Formula, Symmetry, Method, Remark, Excess enthalpy over a mechanical mixture of P3m1 In2Al2NP3 and P3m1 Ga2Al2NP3 [meV per atom]
monoclinic InGaAl2NP3, "Cm, no. 8", HSE, doubtful: it includes the strain energy of another functional's geometry, -1.641